First-principles data

amorphous Ga-Zn-O with Ga:Zn = 2:1, Ga atom (bonded to 4 O at 1.83 to 1.87 Å), quenched sample no. 7, free of defects
functional: LAK on r²SCAN geometries
remark: such values missed their lab check; a learned potential made the glass
quadrupole coupling C_Q of ⁷¹Ga: -13.0 MHz

interstitial O at the metastable form of the coincidence interface of NiAl(110) with N-terminated wurtzite AlN(000-1), 1 solute per 0.93 nm², 8:11 surface unit cell match, twist angle 12.4°, AlN strain 3.7% and -2.7%
functional: RPBE
remark: not checked against measurements; an idealized interface, with no sites tried inside the AlN; the clean interface may be only metastable; it's nearly two separate defects in one place
segregation energy from an interstitial site in bulk NiAl (negative if bound) (most stable site): -2.82 eV

niobium disilicide (NbSi2) in P6_222, substitutional chromium on the niobium site (CrNb), rich limits from the elemental reference phases or the onset of spontaneous vacancy formation, neglecting secondary compound phases
functional: RPBE on r²SCAN geometries
remark: not checked against measurements
solution energy (Nb-rich, Cr from bulk Cr): 1.27 eV
solution energy (Si-rich, Cr from bulk Cr): -0.31 eV

Rh(acac)3 adsorbed on Rh(211) precovered with 4.5 Si per nm², 1.78 nm² cell, acac: acetylacetonate
functional: rev-vdW-DF2
net Bader charge on the adsorbate: -1.41 e
work function change on adsorption: -1.49 eV
highest harmonic wavenumber of the adsorbate: 3114 cm-1

titanium(IV) carbide (TiC) in Fm-3m, Ar bound to the Ti vacancy, Ar with 5 Ti and 9 C neighbors, host C shifted to off-lattice positions
functional: DFT-r2SCAN
vibrational energy ħω of Ar in the fixed host (lowest of three modes): 24 meV
vibrational energy ħω of Ar in the fixed host (middle of three modes): 37 meV
vibrational energy ħω of Ar in the fixed host (highest of three modes): 39 meV

gas-phase dissociative electron attachment e⁻ + Y(NH2)(NEtMe)2 → Y(NEtMe)2 + NH2⁻
functional: PBE0-D3(BJ)//ωB97X-D3(BJ)
remark: not checked against measurements
thermochemical threshold energy at 0 K: 3.47 eV

α-aluminium oxide, substitutional magnesium on the aluminum site neighboring substitutional yttrium on the aluminum site (MgAl–YAl), charge 0, spin 1/2, about C1 symmetry, nucleus: Al with 6 O at 1.80 to 1.99 Å, 1.97 Å from the atom with the most spin
functional: DD-PBE0 on HSE06 geometries
remark: the sign means little, as η is near 1
quadrupole coupling eQVzz/h of ²⁷Al: 3.88 MHz

zincblende aluminium arsenide, substitutional chromium on the aluminum site (CrAl), charge state -1, 4 unpaired electrons
functional: PBEsol (partly with r²SCAN force constants) + T-matrix
remark: not checked against measurements; the defect's scattering is probably a little low; a charged defect's resonance can depend on the cell's size; leaves out scattering by the defect's spin or reorientation; from a small supercell, whose images affect the defect strongly; sensitive to a small gap between the defect's levels
lowest resonant phonon-scattering frequency (sharp or broad, from the scattering phase shifts): 1.5 THz

O vacancy close to the GaN(0001)/HfO2 interface, interface 2, GaN (000-1) (N face)/amorphous HfO2, d = 3.5 Å into the HfO2, site bonded to 4 Hf atoms
functional: HISS
remark: one site in one model; one charge is only metastable; includes a wider rearrangement of the stack; a nearby site is lower; a lower state of another sort isn't counted; not converged with the cell's size; a lower structure may be missing; the same calculation in HSE06 missed its lab check
transition level above valence band of GaN (+2/+1): 5.42 eV

initially bare NiSi(010), in the setting Pnma, whose b is the shortest axis, after adsorbing 10.6 S per nm², reaction 1/2 S2(g) → S(surface), 1.13 nm² cell
functional: RPBE//r²SCAN+rVV10
remark: not checked against measurements; a rebuilt layer, which a real surface needn't reach; the starting surface has a lower form
mean reaction energy (from zero up to this coverage): -1.44 eV
mean reaction energy (from 7.1 per nm² up to this coverage): -0.61 eV

a-SiO2 carrying 1.4 free OH nm⁻², reaction Si* + 2 Al(CH3)3(g) → [2 Al in Si's place, with 2 CH3 adsorbed]* + Si(CH3)4(g) at a top Si atom (originally bonded to 4 O), 1.45 nm² supercell
functional: r²SCAN+rVV10
remark: not checked against measurements; a state may be metastable; another Si also takes a fifth neighbour, which the equation doesn't show; one patch of a glass that a learned potential made; the site is in a strained three-membered ring; the surface is metastable, as it has a lower form
reaction energy of the conversion: -5.16 eV

H-terminated Si(110) (apart from the reaction site), band of the scissor of BH2 bonded to Ge (one mode per cell) at the reacting site after the step BH3(g) → BH2* + H* (at two bonded surface atoms (bare Ge and bare Ge)), 1.3 nm² surface cell
functional: r²SCAN+rVV10
remark: not checked against measurements; the product may have lower forms
infrared intensity (per cell, field normal to the surface): 15 km/mol

TaCl5 on clean Cu(100), coverage 0.99 × 10¹⁴ cm⁻², molecular state
functional: vdW-DF2
remark: the same calculation in r2SCAN+rVV10 missed its lab check
adsorption energy (negative if bound): -0.64 eV

bilayer of ZrSSe (S-Zr-Se from the bottom) on ZrSSe (Se-Zr-S from the bottom) in AcB CaB stacking, stacking sequence read from the bottom up, capital letters denote anions
functional: HSE06 on r²SCAN+rVV10 geometries
remark: not checked against measurements
valence band maximum relative to the vacuum above (at Γ): -6.465 eV
share of the valence band maximum on layer 1 from the bottom: 53 %
share of the valence band maximum on layer 2 from the bottom: 47 %
conduction band minimum relative to the vacuum above (at M): -5.039 eV
share of the conduction band minimum on layer 1 from the bottom: 49 %
share of the conduction band minimum on layer 2 from the bottom: 51 %

monoclinic hafnium dioxide in P2_1/c, substitutional tantalum on the hafnium site neighboring the hydrogen interstitial (Ta_Hf–H_i), minimum-energy configuration at every charge state
functional: DFT-HSE06
remark: not checked against measurements
lowest principal value of the elastic dipole (positive if it expands the crystal) (charge 0): -5.6 eV
middle principal value of the elastic dipole (positive if it expands the crystal) (charge 0): -1.8 eV
highest principal value of the elastic dipole (positive if it expands the crystal) (charge 0): 0.1 eV

ordered Mg0.25Zn0.75Se in P-43m, substitutional boron on the selenium site (BSe), alloy with an ordered atomic arrangement
functional: r²SCAN with HSE06 band edges + a polaron self-interaction correction
remark: may be too deep; the host's gap may be too narrow
transition level above valence band (0/-1): 1.32 eV
transition level below conduction band (0/-1): 1.32 eV

Ir(CH2CHCH2)(CO)3(a) → Ir(CH2CCH2)(CO)3(a) + H(a) on the Ir(211) surface with a preadsorbed oxygen density of 7.7 atoms/nm², supercell area of 1.82 nm²
functional: optB88-vdW//rev-vdW-DF2
remark: the same calculation in rev-vdW-DF2 missed its lab check on clean surfaces' barriers; the barrier may be too high, as the path starts above the reactants' lowest state
energy of the transition state relative to the gas-phase reactant: -1.29 eV
energy of the transition state less that on the clean surface, both relative to the gas: 2.49 eV

SiO2 layer on the (1-100) surface of GaN, Si atom (bonded to 3 O at 1.57 to 1.85 Å and 1 N at 1.79 Å; 2.2 Å from the defect's centre; 0.7 Å into the amorphous SiO2 from the interface) at an O vacancy (charge +2; 1.4 Å into the amorphous SiO2 from the interface) in a stack
functional: PBEsol ΔSCF on HSE06 geometries
remark: atoms' shifts narrowly missed their lab check; one small model of the interface; the frozen core made Si's shifts 12% too large in test molecules
final-state (screening) part of the Si 2p shift (relative to the same atom without the defect): -0.30 eV

Al in Fm-3m, solute Si on the (111) surface, unreconstructed, with the B step (close-packed, with a triangular microfacet), on the vicinal (332) surface with terraces 13.1 Å wide, one Si per 8.5 Å of step, with Si attached to the step as an adatom
functional: DFT-PBEsol
height above the unrelaxed step edge: -0.27 Å
offset from the unrelaxed step edge towards the lower terrace: 2.06 Å
shortest Si-Al distance: 2.52 Å

metathesis reaction Nb(CH3)2Cl3 + Al(CH3)3 → Nb(CH3)3Cl2 + Al(CH3)2Cl in the gas phase
functional: ωB97M-V//ωB97X-D3(BJ)
remark: not checked against measurements
reaction enthalpy at 298 K: -25.5 kJ/mol
Gibbs energy of reaction at 100 °C and 1 bar: -27.0 kJ/mol
Gibbs energy of reaction at 200 °C and 1 bar: -27.0 kJ/mol
Gibbs energy of reaction at 300 °C and 1 bar: -27.0 kJ/mol
Gibbs energy of reaction at 400 °C and 1 bar: -26.9 kJ/mol

V_Ge near the SiO2/Si0.75Ge0.25(110) interface with Si0.75Ge0.25 coherently strained to Si, 6.8 angstroms inside the Si0.75Ge0.25 from interface 1, at a site with 1 Ge and 3 Si bonds
functional: DFT-r2SCAN
remark: one site in one model; a nearby site is lower; a lower state of another sort isn't counted; the same calculation in HSE06 missed its lab check
effective correlation energy U (charge -1): 0.06 eV

Ga2O3 with an amorphous structure, Ga atom (bonded to 4 O; 3.09 Å from the defect) at interstitial H (charge +1; as a hydroxyl; nearest metals Ga at 2.5 Å, Ga at 2.5 Å, Ga at 2.6 Å, Ga at 2.8 Å and Ga at 2.8 Å)
functional: LAK on r²SCAN geometries
remark: such values missed their lab check; a learned potential made the glass
quadrupole coupling C_Q of ⁷¹Ga: 6.7 MHz

β-Si3N4(10-10) surface with 4.5 NH2 groups and 4.5 NH groups per nm², etch step (*N)3Si(NH2) + HF(g) + NH3(g) → (*N)3SiF + NH3(g) + NH3(g) (HF replacing NH2, with NH3 as the proton's relay), cell area 1.32 nm²
functional: r²SCAN+rVV10
zero-point correction to the activation barrier (from the adsorbed state): -0.03 eV

Cl⁺ fragment ion production via e⁻ + AlCl(NiPr2) → Al(NiPr2) + Cl⁺ + 2e⁻ in the gas phase
functional: CCSD(T)//ωB97X-D3(BJ)
remark: not checked against measurements
thermochemical threshold energy at 0 K: 16.19 eV

wurtzite BeO in P63mc, B on Be's site, charge -3, atom: Be with 3 O at 1.62 to 1.70 Å, 1 B at 1.77 Å and 2 Be at 2.12 to 2.28 Å, 1.8 Å from the defect
functional: r²SCAN ΔSCF
remark: such values missed their lab check, which had only other elements; functionals differ on Be's initial-state shifts
initial-state part of the Be 1s shift (relative to the perfect crystal): -2.47 eV
final-state (screening) part of the Be 1s shift (relative to the perfect crystal): -0.65 eV

antiferrodistortive strontium titanium oxide, substitutional gold on the titanium site (AuTi), N↑ − N↓ equivalent to 1 μB at q = 0 and 0 μB at q = -1
functional: DFT-HSE06
remark: one charge is never the lowest (negative U); depends on the cell's size; may include a distortion of the host itself; such values missed their lab check
relaxation energy (charge 0, from the geometry of charge -1): 1.18 eV
Huang Rhys factor (charge 0, from the geometry of charge -1): 40
effective phonon energy (charge 0, along the 0/-1 configuration coordinate): 24 meV
relaxation energy (charge -1, from the geometry of charge 0): 1.24 eV
Huang Rhys factor (charge -1, from the geometry of charge 0): 43
effective phonon energy (charge -1, along the 0/-1 configuration coordinate): 23 meV

amorphous In-Ga-O with In:Ga = 1:2, O atom (neighbours Ga at 1.83 Å (which has 4 O), Ga at 1.93 Å (5 O), In at 2.11 Å (5 O)), pristine, quenched model 7, 1 eV broadening, energies calibrated against the measured ZnO peak
functional: r²SCAN with half a core hole
remark: not checked against measurements; a learned potential made the glass
peak cross-section of the O K-edge absorption (1st of 4 peaks): 1.07 Mb
peak cross-section of the O K-edge absorption (2nd of 4 peaks): 0.87 Mb
peak cross-section of the O K-edge absorption (3rd of 4 peaks): 1.00 Mb
peak cross-section of the O K-edge absorption (4th of 4 peaks): 0.56 Mb

gaseous Al(OEt), name: ethoxoaluminium
functional: binary-encounter-Bethe (BEB) theory on G0W0 levels//ωB97X-D3(BJ)
remark: not checked against measurements
electron energy at the peak of the ionization cross section: 68 eV

amorphous In-Zn-O with In:Zn = 1:2, O atom (neighbours Zn at 1.91 Å (which has 4 O), Zn at 2.01 Å (5 O), Zn at 2.06 Å (4 O), In at 2.12 Å (6 O)), pristine, quenched model 7, 1 eV broadening, energies calibrated against the measured ZnO peak
functional: r²SCAN with a full core hole
remark: not checked against measurements; a learned potential made the glass
peak cross-section of the O K-edge absorption (1st of 3 peaks): 0.86 Mb
peak cross-section of the O K-edge absorption (2nd of 3 peaks): 0.87 Mb
peak cross-section of the O K-edge absorption (3rd of 3 peaks): 0.43 Mb

amorphous indium gallium zinc oxide with an atomic ratio of In:Ga:Zn = 1:1:4, Zn atom (bonded to 4 O at 1.90 to 2.05 Å), quenched sample no. 6, free of defects
functional: r²SCAN with semicore states
remark: such values missed their lab check; a learned potential made the glass
quadrupole coupling C_Q of ⁶⁷Zn: -25.5 MHz

4H-SiC in P63mc, F on C's site next to vanadium (V, which isn't a vacancy) on Si's site, 4H polytype, charge +3, spin 1/2, on the quasi-cubic site of C and the quasi-cubic site of Si, about C1 symmetry
functional: DD-PBE0 on HSE06 geometries
net spin on all the C atoms: 0.02 electrons
net spin on all the F atoms: 0.00 electrons
net spin on all the Si atoms: 0.04 electrons
net spin on all the V atoms: 0.93 electrons

originally bare rutile-type GeO2(110) slab with 1.9 O nm⁻² removed and 2 Br added in place of each, removal of one surface atom as GeBr4(g), 1.07 nm² supercell
functional: HSE06//r²SCAN+rVV10
remark: not checked against measurements; an upper bound; sensitive to the slab's thickness
removal energy (at the easiest site found, with any ligands taken from the surface): 1.45 eV